Calculated properties

formula	system	functional	remark	quadrupole coupling C_Q of ⁷¹Ga [MHz]
amorphous Ga-Zn-O with Ga:Zn = 1:2	Ga atom (bonded to 4 O at 1.83 to 1.85 Å), no defects, quench #1	HSE06 on r2SCAN geometries	such values missed their lab check; a learned potential made the glass	-8.5